Simulation summary

MS1 predicts that monoclinic K2Li4LuSb4Sc (space group C2/m) (remark: doubtful: it includes the strain energy of another functional's geometry) has an energy relative to the composition-weighted average of KLi2LuSb2 and KLi2ScSb2 in their P-3m1 forms of 1.722 meV atom⁻¹.